According to PBEsol+SOC, Re3Pt12Cu in P4/mmm (+4.5% shear strain between [001] and [100]) has a near-Fermi-level density of states (DOS, window half-width ≈ 0.4 eV) of 1.093 states/eV per atom.
At the r2SCAN level, Pd3Se2 in R32, #155 shows a second-order elastic constant C33 of 151.0 GPa, a second-order elastic constant C44 of 34.71 GPa, an isotropic Poisson ratio (VRH) of 0.350, a polycrystalline longitudinal sound velocity of 4.120 km s⁻¹, a transverse acoustic velocity v_T in polycrystalline form of 1.980 km s⁻¹ and a θ_D from elastic constants of 248.8 K.
At the PBEsol level, HfZrVSe6 in P3m1, #156 shows a net spin moment of 0.21 Bohr magnetons per atom.
At the PBEsol level, Pu3Pb in P4mm (remark: doubtful) shows an enthalpy of formation of -0.34 eV per atom.
At the HSE06 level, HfCuSi in P6_3/mmc, #194 shows an enthalpy of formation of -0.58 eV per atom.
At the r2SCAN level, Ti6CuGa2 in P-62m (on the lattice of Sc6CuGa2) shows a theoretical band-gap energy of 0.00 eV.
At the r2SCAN level, Ba4NiSbO8 in Cmmm shows a net spin moment of 0.07 Bohr magnetons per atom.
At the r2SCAN level, Mn13Co2 in C2/m, #12 (remark: doubtful) shows a net spin moment of 1.27 Bohr magnetons per atom.